r2SCAN+DMFT at 600 K with J = 1.5 eV and a fixed double counting run on tetragonal intermetallic Ta3Mn2 (space group I4/mmm, no. 139), j: 1.5, double counting: fixed, bands: r2scan, kelvin: 600 (remark: with mostly assumed scattering) finished: electronic thermal conductivity κ_e in the paramagnetic state at 600 K from DMFT = 28.2 W m-1 K-1
r2SCAN+DMFT at 600 K with a fixed double counting run on orthorhombic intermetallic CoRu (space group Pmma, no. 51) (remark: with mostly assumed scattering) finished: electronic thermal conductivity κ_e in the paramagnetic state at 600 K from DMFT = 65.9 W m-1 K-1
r2SCAN+DMFT at 600 K with a fixed double counting run on orthorhombic CuIrO4 (copper iridium oxide) (space group Cmmm, no. 65), double counting: fixed, bands: r2scan, kelvin: 600 (remark: with mostly assumed scattering) finished: electronic thermal conductivity κ_e in the paramagnetic state at 600 K from DMFT = 15.3 W m-1 K-1
r2SCAN+DMFT at 600 K with J = 0.3 eV and a fixed double counting run on rhombohedral Fe3GaC (iron gallium carbide) (space group R-3m, no. 166), j: 0.3, double counting: fixed, bands: r2scan, kelvin: 600 (remark: with mostly assumed scattering) finished: electronic thermal conductivity κ_e in the paramagnetic state at 600 K from DMFT = 17.7 W m-1 K-1
r2SCAN+DMFT at 600 K run on rhombohedral GeVO2 (space group R-3m, no. 166) (remark: with mostly assumed scattering) finished: electronic thermal conductivity κ_e in the paramagnetic state at 600 K from DMFT = 36.9 W m-1 K-1
r2SCAN+DMFT at 600 K with a fixed double counting run on MnOs (space group Pmma) (remark: with mostly assumed scattering) finished: electronic thermal conductivity κ_e in the paramagnetic state at 600 K from DMFT = 56.2 W m-1 K-1
r2SCAN+DMFT at 600 K with a fixed double counting run on G-phase Zr6Co16Ge7 (remark: with mostly assumed scattering) finished: electronic thermal conductivity κ_e in the paramagnetic state at 600 K from DMFT = 8.8 W m-1 K-1
r2SCAN+DMFT at 600 K run on tetragonal AgRuO4 (silver ruthenium oxide) (space group I41/a, no. 88) (remark: with mostly assumed scattering) finished: electronic thermal conductivity κ_e in the paramagnetic state at 600 K from DMFT = 6.1 W m-1 K-1
r2SCAN+DMFT at 600 K with U = 2.5 eV, J = 0.1 eV and a fixed double counting run on D03 triiron aluminide, u: 2.5, j: 0.1, double counting: fixed, bands: r2scan, kelvin: 600 (remark: with mostly assumed scattering) finished: electronic thermal conductivity κ_e in the paramagnetic state at 600 K from DMFT = 11.5 W m-1 K-1
r2SCAN+DMFT at 600 K with a fixed double counting run on hexagonal Co6Si2B (space group P-62m, no. 189) (remark: with mostly assumed scattering) finished: electronic thermal conductivity κ_e in the paramagnetic state at 600 K from DMFT = 22.0 W m-1 K-1